Simulation summary

Formula & Space group & System & Functional & Remark & Result \\
\hline
Fe$_{8}$Pt$_{6}$CoPd intermetallic & P$\bar{1}$, No. 2 & 15 GPa & r²SCAN & - & near-Fermi-level density of states (DOS, window half-width ≈ 0.4 eV) 0.502 states/eV per atom; spin polarization near E$_{F}$ -51.54 %; max. atomic spin moment m$_{s}$ 3.254 Bohr magnetons \\
iron titanium sulfide FeTi$_{2}$S$_{4}$ & Fd$\bar{3}$m, No. 227 & 2 GPa & r²SCAN & - & near-Fermi-level density of states (DOS, window half-width ≈ 0.4 eV) 0.690 states/eV per atom; spin polarization near E$_{F}$ 20.02 %; max. atomic spin moment m$_{s}$ 2.750 Bohr magnetons \\
manganese carbide Mn$_{2}$C & Pnnm, No. 58 & two-up, two-down spin sequence & HSE & - & near-Fermi-level density of states (DOS, window half-width ≈ 0.4 eV) 0.340 states/eV per atom; max. atomic spin moment m$_{s}$ 2.517 Bohr magnetons \\
MoSn$_{3}$S$_{7}$Te & P3m1, No. 156 & - & HSE & - & near-Fermi-level density of states (DOS, window half-width ≈ 0.4 eV) 0.242 states/eV per atom \\
hafnium cobalt germanide HfCo$_{4}$Ge$_{6}$ & I$\bar{4}$2m, No. 121 & - & v2-sregTM & doubtful: the average over energy may be far from the value at the Fermi level itself, and can even change the other way & near-Fermi-level density of states (DOS, window half-width ≈ 0.4 eV) 0.510 states/eV per atom \\
gold copper aluminum telluride Au$_{2}$CuAlTe$_{4}$ & Aem2, No. 39 & 1 GPa & r²SCAN & - & near-Fermi-level density of states (DOS, window half-width ≈ 0.4 eV) 0.510 states/eV per atom \\
hafnium titanium tantalum silicide Hf$_{3}$TiTa$_{4}$Si$_{4}$ & Amm2, No. 38 & ε_[010] = -1%, uniaxial & GGA-PBEsol & - & near-Fermi-level density of states (DOS, window half-width ≈ 0.4 eV) 0.502 states/eV per atom; energy difference ΔE with respect to the unstrained lattice 1.961 meV atom⁻¹; uniaxial tensile stress (negative in compression) -3.631 GPa \\
NiVO4 & C2/m & - & GGA-PBEsol & - & near-Fermi-level density of states (DOS, window half-width ≈ 0.4 eV) 0.369 states/eV per atom; spin polarization near E$_{F}$ 26.84 %; max. atomic spin moment m$_{s}$ 0.376 Bohr magnetons \\
Ca4MgZn3Ge4 & Imm2 & on the lattice of Ba4MgZn3Ge4 & GGA-PBEsol & - & near-Fermi-level density of states (DOS, window half-width ≈ 0.4 eV) 0.326 states/eV per atom \\
Cr3NiP4 & Pm & - & r²SCAN & - & near-Fermi-level density of states (DOS, window half-width ≈ 0.4 eV) 0.423 states/eV per atom; spin polarization near E$_{F}$ -10.90 %; max. atomic spin moment m$_{s}$ 1.513 Bohr magnetons \\
Ga$_{2}$Sb$_{4}$N$_{3}$P$_{3}$ & P3m1, No. 156 & at the lattice parameters of Ga$_{2}$Al$_{4}$N$_{3}$P$_{3}$ & HSEsol & - & near-Fermi-level density of states (DOS, window half-width ≈ 0.4 eV) 0.232 states/eV per atom \\
In4Pd6SnPb & C2/m & - & HSE & - & near-Fermi-level density of states (DOS, window half-width ≈ 0.4 eV) 0.244 states/eV per atom \\